DFT results

Within HSE06 at r²SCAN's lattice, a complex of carbon incorporated on the oxygen sublattice and magnesium incorporated on the hafnium sublattice in m-HfO₂ (charge +2, at a 3-fold site of O, C1 symmetry, local vibrational mode: the 3rd highest of 3) (remark: its lab check passed, but had no case like this; may lie within the host's longitudinal optical band) is found to have a harmonic wavenumber of 855 cm-1.
Within r2SCAN meta-GGA, La-substituted wurtzite Al₀.₆₇Sc₀.₃₃N (12.5% cation-site substitution) (unstressed, one Al₂₆Sc₁₆La₆N₄₈ SQS, uniform polarity inversion across the flat-layer hexagonal state) (remark: the same calculation in r2SCAN+rVV10 missed its lab check; real films switch at far lower fields) is found to have an intrinsic coercive field from the path's steepest slope (forward) of 21.6 MV/cm and an intrinsic coercive field from the path's steepest slope (backward) of 25.3 MV/cm.
Within rev-vdW-DF2, the loss of one H atom from adsorbed AlHF to the Al/Rh-terminated RhAl(110) surface, leaving AlF* and H* is found to have a Al-H distance in the transition state (breaking bond) of 2.41 Å, a magnitude of the transition state's imaginary frequency (rigid slab) of 261 cm-1, a net Bader charge on the adsorbate in the transition state of 0.83 e and a zero-point correction to the forward barrier of -0.03 eV.
ZnEt2 adsorbed on bare Si0.5Ge0.5(100), with buckled dimers (p(2×2)) (coverage 0.82 per nm², reacted: split into ZnC2H5 (on Ge) and C2H5 (on Si), 1 Zn-C bond opened) was studied in rev-vdW-DF2//r²SCAN+rVV10 (remark: the same calculation in r2SCAN+rVV10 missed its lab check; one random arrangement of the alloy; other products may be lower), where its reactive adsorption energy from the gas (negative if exothermic) equals -2.43 eV.
Within HSE06 on r²SCAN geometries, a Zn atom (bonded to 5 O; 3.69 Å from the defect) at an O vacancy holding two H (charge 0; as two H on metals; the missing O was bonded to 1 Ga and 3 Zn; nearest metals Ga at 1.9 Å, Zn at 2.0 Å, Zn at 2.0 Å, Zn at 2.3 Å and Ga at 3.4 Å) in amorphous oxide with a metal composition of In:Ga:Zn = 1:3:6 (remark: such values missed their lab check; a learned potential made the glass) is found to have a quadrupole coupling C_Q of ⁶⁷Zn of 15.0 MHz.
Within RPBE ΔSCF on r²SCAN+rVV10 geometries, a surface Ti atom (bonded to 8 Si, and to Cl and Ti of the adsorbate; level with the adsorbate-free surface's top heavy atom; one of 2 alike) beside reacted TiCl4 (split into Cl3Ti (on Si and Ti) and Cl (on Ti)) on clean (001)-oriented C54 TiSi₂ surface (surface coverage 0.64 nm⁻²) (remark: its lab check passed, but had no case like this; the thin slab distorts; the surface is metastable, as it has a lower form; other products may be lower) is found to have a core-level Ti 2p3/2 binding-energy shift (relative to the substrate's own line) of 0.58 eV.
Within PBE0-D3(BJ)//ωB97X-D3(BJ), the formation of the ClF₄⁺/F⁻ ion pair in electron collisions with free ClF₅ molecules (remark: not checked against measurements) is found to have a thermochemical threshold energy at 0 K of 9.55 eV.
Within r²SCAN+rVV10//rev-vdW-DF2, the bond scission of adsorbed PF₂ that gives PF* and F* on iridium (111) (remark: the same calculation in rev-vdW-DF2 missed its lab check) is found to have an activation barrier from the adsorbed reactant of 1.05 eV.
An In atom (bonded to 5 O; to 6 O without the defect; 2.62 Å from the defect) at an O vacancy (charge +2; the missing O was bonded to 2 In and 2 Ga; nearest metals In at 2.3 Å, Ga at 2.5 Å, In at 2.6 Å, Ga at 3.0 Å and Ga at 3.3 Å) in amorphous InGaZnO₄ with a low mass density of 5.53 g cm⁻³ was studied in r2SCAN meta-GGA (remark: not checked against measurements; a learned potential made the glass; without the cell's charged background, about 0.2 eV higher per unit of positive charge; with the core hole its sign may differ), where its initial-state In 1s binding-energy shift (relative to its element's mean in the defect-free film) equals 0.19 eV and its initial-state In 1s binding-energy shift (relative to the same atom without the defect) equals 0.28 eV.
antipolar orthorhombic (Pbca) HfO2 with Ce on 12.5% of the cation sites, with the dopants filling adjacent cation planes in turn, normal to the polar phase's a axis (Hf₂₈Ce₄O₆₄ cell at its equilibrium lattice parameters) was studied in r²SCAN+rVV10, where its volume per cation site equals 33.85 Å³.
The band of the torsion of CH3 bonded to N (3 modes per cell) at the reacting site before the step O-Hf(C5H5)(NMe2)2* → O-HfH(C5H5)(NMe2)* + MeN=CH2 (earlier: HfCp(NMe2)3 binds at O-H and loses NMe2 as HNMe2) on α-cristobalite SiO2(101) with 4.9 single silanols per nm² (1.6 nm² cell) was studied in DFT (PBEsol) (remark: not checked against measurements; less sure, as it couples to atoms that were held; rough, from few k-points), where its infrared intensity (per cell, summed over both in-plane directions) equals 150 km/mol.
Within PBE0-D3(BJ)//ωB97X-D3(BJ), the gas-phase dissociative electron attachment e⁻ + Ni(OMe) → Ni + OCH3⁻ (remark: not checked against measurements; the double hybrid and the other functionals disagree) is found to have a thermochemical threshold energy at 0 K of 1.19 eV.
Within r2SCAN meta-GGA, an O atom (bonded to 4 In; 3.91 Å from the defect) at an O vacancy holding two H (charge 0; as two H on metals; the missing O was bonded to 3 In and 1 Ga; nearest metals Ga at 1.9 Å, In at 2.3 Å, In at 2.3 Å, In at 2.4 Å and In at 3.5 Å) in amorphous oxide with a metal composition of In:Ga:Zn = 5:1:3 (remark: such values missed their lab check; a learned potential made the glass) is found to have a quadrupole coupling C_Q of ¹⁷O of 2.48 MHz and a field-gradient asymmetry η of 0.56.
Within HSE06 (relaxed in HSE06), F on O's site in amorphous In-Zn oxide (In:Zn = 1:1) (mean over sites) (remark: a learned potential made the glass; not checked against measurements; some sites trap no further electrons; some of its traps are shallow in r2SCAN, and may ionise in a larger cell) is found to have a transition level below conduction band (+1/-1) of -1.09 eV.
the gas-phase reaction Hf(MeCp)(OiPr)3 → Hf(MeCp)(OiPr)2 + OiPr was studied in a collision-limit estimate on ωB97M-V//PBE0-D3(BJ) (remark: not checked against measurements), where its log10 of an upper bound on the high-pressure rate constant in s⁻¹ (200 °C) equals -32.6, its log10 of an upper bound on the high-pressure rate constant in s⁻¹ (300 °C) equals -23.4 and its log10 of an upper bound on the high-pressure rate constant in s⁻¹ (400 °C) equals -16.9.
Within RPBE, titanium at the [11̄0] tilt Σ3 (111) symmetric coincidence-site-lattice grain boundary in BCC Mo (solute concentration at the boundary of 1 atom/0.69 nm²) (remark: the same calculation in r2SCAN missed its lab check) is found to have a segregation energy from a substitutional site in bulk Mo (negative if bound) (most stable site) of 0.13 eV.
Within ωB97X-D3(BJ), gaseous NiPr2⁻ (singlet, anion of: diisopropylaminyl radical) is found to have a shortest C-H bond length of 1.102 Å, a longest C-H bond length of 1.129 Å, a shortest C-C bond length of 1.535 Å, a longest C-C bond length of 1.554 Å and a C-N bond length of 1.428 Å.
An oxygen divacancy in HfZrO₄ (Pc) (polar orthorhombic phase, Hf and Zr in alternate (001) planes, charge +1, spin 1/2, on the O site with 1 Hf and 2 Zr at a mean 2.11 Å and the O site with 2 Hf and 2 Zr at a mean 2.19 Å, about C1 symmetry, nucleus: O with 2 Hf at 2.06 to 2.11 Å and 1 Zr at 2.11 Å, 3.29 Å from the atom with the most spin) was studied in DD-PBE0 on HSE06 geometries, where its isotropic ¹⁷O hyperfine coupling a equals -6.30 MHz, its axial ¹⁷O hyperfine coupling b (A∥ = a + 2b) equals -3.70 MHz, its quadrupole coupling eQVzz/h of ¹⁷O equals 1.12 MHz and its net spin on the atom (in its Voronoi cell) equals 0.039 electrons.
Within harmonic transition-state theory on rev-vdW-DF2, the reaction RuCp2* + O* → Ru(cyclo[CCHCHCHCH])(Cp)* + OH* on Ru(0001) (remark: this method missed its lab check on barriers) is found to have a log10 of the forward rate constant in s⁻¹ (200 °C, per site at unit coverages) of 4.5, a log10 of the forward rate constant in s⁻¹ (300 °C, per site at unit coverages) of 5.9, a log10 of the forward rate constant in s⁻¹ (400 °C, per site at unit coverages) of 6.9 and a log10 of the backward rate constant in s⁻¹ (300 °C, per site at unit coverages) of -9.4.
one Mn atom on free-standing monolayer 1T-HfSe2 with two Se vacancies, one in each face and as close as they can be was studied in HSE06+rVV10 on r²SCAN+rVV10 geometries (remark: the same calculation in r2SCAN+rVV10 missed its lab check; the top is a crossing of two electronic states; the empty opening is metastable), where its energy relative to the free atom (at the transition state for passing through) equals -1.02 eV and its energy relative to an adatom on the pristine sheet (at the transition state for passing through) equals 0.65 eV.
one absorbed water molecule (undissociated or split into a hydroxyl pair) in an amorphous oxide with cation ratio In:Ga:Zn = 2:1:1 (at a site beside a void where it rests at charge 0 as two hydroxyls, with O bonded to Zn at 1.97 Å, Zn at 2.04 Å, Ga at 2.08 Å, and O bonded to Zn at 2.01 Å, In at 2.23 Å, In at 2.35 Å, Fermi level at the conduction band minimum, against water vapour) was studied in r2SCAN meta-GGA (remark: a learned potential made the glass; not checked against measurements, and a related check on crystals missed; without dispersion; one site in one model; includes a lasting rearrangement of the glass), where its formation energy (charge 0) equals -1.06 eV.
The reaction O-H* + Hf(NMe2)4 → O-Hf(NMe2)3* + HNMe2 (first ligand exchange) on hydroxylated anatase-phase TiO₂ (001), terminal OH site density 4.7 per nm² (surface supercell of 1.28 nm²) was studied in rev-vdW-DF2//r²SCAN+rVV10 (remark: not checked against measurements), where its reaction energy (from the separated reactants to the separated products) equals -1.54 eV, its reaction energy (from the separated reactants to the adsorbed products, before desorption) equals -2.01 eV and its desorption energy of the gaseous product equals 0.47 eV.
Within r²SCAN on r²SCAN+rVV10 geometries, a surface Si atom (bonded to 3 C, and to Mo of the adsorbate; level with the adsorbate-free surface's top heavy atom) beside the adsorbed product of the step Si-H* + MoO2Cl2 → Si-MoO2Cl* + HCl on 4H-SiC(0001) surface with each topmost Si atom capped by one H atom (surface coverage 1.02 nm⁻²) (remark: the product may have lower forms) is found to have a Bader charge of Si (ground state) of 1.99 e and a Bader charge of Si (with the core hole, counting its charge) of 1.02 e.
Within DFT (PBEsol), Y-substituted wurtzite AlN (16.7% cation-site substitution) (σ = 0, single SQS configuration, Al₄₀Y₈N₄₈) (remark: the same calculation in HSE06 missed its lab check) is found to have a theoretical band gap (counting any defect levels) of 3.25 eV.
Hydrogen incorporated on the oxygen sublattice in α-quartz GeO₂ was studied in r2SCAN meta-GGA, where its Bader charge of the H atom (defect charge +1) equals -0.27 e, its Bader charge of the H atom (defect charge 0) equals -0.24 e and its Bader charge of the H atom (defect charge -1) equals -0.17 e.
The reaction O-H* + SiH2(NEt2)2 → O-SiH2(NEt2)* + HNEt2 (first ligand exchange) on hydroxylated (0001) surface of α-Al₂O₃ with a bridging OH density of 15.3 nm⁻² (surface supercell of 1.37 nm²) was studied in RPBE//r²SCAN+rVV10 (remark: r2SCAN+rVV10 missed its lab check on barriers), where its activation barrier (from the adsorbed state) equals 1.30 eV, its transition-state energy (relative to the separated reactants) equals 1.69 eV, its reverse barrier (from the adsorbed products) equals 1.32 eV and its overall barrier (largest rise from any state to a later one, desorption included) equals 1.69 eV.
Within LC-ωPBE-D3(BJ)/SMD//B3LYP-D4, Mo–O bond cleavage in MoO₂(OH)-OMoO₂OH (a cluster model of MoO₃) by HF in aqueous solution (with 3 extra explicit water molecules and 1 M etchant, route where the new group first attaches to the metal) (remark: this method missed its lab check; includes the metal's uptake of water; the metal may hold too few waters; forms with a further bridge, which can be much lower, were left out) is found to have a Gibbs energy of the reactant complex relative to the separated reactants (25 °C) of 20.2 kJ/mol, a Gibbs energy of the first transition state relative to the separated reactants (Mo-F forms and H transfer, 25 °C) of 28.2 kJ/mol, a Gibbs energy of the intermediate relative to the separated reactants (with the bond whole and a new group other than water on the metal, 25 °C) of -23.1 kJ/mol, a Gibbs energy of the second transition state relative to the separated reactants (Mo-O breaks, 25 °C) of 38.4 kJ/mol and a Gibbs energy of the product complex relative to the separated reactants (25 °C) of 19.6 kJ/mol.
Within ωB97M-V//ωB97X-D3(BJ), the splitting of a free NbCl₅ molecule into neutral NbCl₄ and Cl fragments (remark: not checked against measurements) is found to have a bond dissociation energy at 0 K of 2.73 eV.
the aqueous Si-Si bond oxidation reaction SiH₂(SiH₃)-SiH₃ + H₂O₂ (cluster model of silicon) (stepwise oxidation mechanism, 3 additional explicit waters, etchant concentration 1 mol/L) was studied in LC-ωPBE-D3(BJ)/SMD//B3LYP-D4 (remark: this method missed its lab check), where its Gibbs energy barrier at 25 °C (largest rise from the reactants or any minimum reached first) equals 153.9 kJ/mol and its log10 of the Eyring rate per bond in s⁻¹ (25 °C, 1 mol/L of etchant) equals -14.2.
An O atom (neighbours Ga at 1.88 Å (which has 5 O), Ga at 2.04 Å (5 O), In at 2.15 Å (6 O); 2.49 Å from the defect) at an O vacancy (charge 0; the missing O was bonded to 1 In and 2 Ga; nearest metals Ga at 2.0 Å, In at 2.1 Å, Ga at 2.3 Å, In at 2.4 Å and In at 3.2 Å) in amorphous In-Ga oxide (In:Ga = 2:1) was studied in LAK on r²SCAN geometries (remark: such values missed their lab check; a learned potential made the glass), where its quadrupole coupling C_Q of ¹⁷O equals 2.22 MHz and its field-gradient asymmetry η equals 0.17.
An O atom (of a hydroxyl; neighbours Zn at 2.05 Å (which has 4 O), Zn at 2.06 Å (4 O), Zn at 2.08 Å (5 O); H at 0.985 Å; 0.98 Å from the defect) at interstitial H (charge +1; as a hydroxyl; nearest metals Zn at 2.5 Å, Zn at 2.5 Å, Zn at 2.6 Å, Zn at 2.6 Å and Zn at 2.6 Å) in amorphous In-Zn oxide (In:Zn = 1:3) was studied in LAK with a full core hole on r²SCAN geometries (remark: such values missed their lab check; a learned potential made the glass; includes a lasting rearrangement of the glass), where its shift of the onset of the O K-edge absorption (relative to the same atom without the defect) equals 1.66 eV and its shift of the centroid of the O K-edge absorption (relative to the same atom without the defect) equals 1.04 eV.
Within DFT-LDA, rutile TiO₂ with 1 Ti replaced by Ca and 2 O by F in a supercell of 16 formula units (most stable configuration found, cell and ions fully relaxed, P1 symmetry, ideal rutile axes (a ≤ b)) (remark: the same calculation in r2SCAN+rVV10 missed its lab check; the rutile cell can't hold a distortion that may lower it; the cell is polar, so this may be a frozen ferroelectric's response; undoped rutile TiO2 comes out much too soft) is found to have a soft-mode frequency along a of 68 cm-1, a soft-mode frequency along b of 79 cm-1, a soft-mode frequency along c of 61 cm-1, a soft-mode share of the ionic permittivity along a of 0.21, a soft-mode share of the ionic permittivity along b of 0.29 and a soft-mode share of the ionic permittivity along c of 0.38.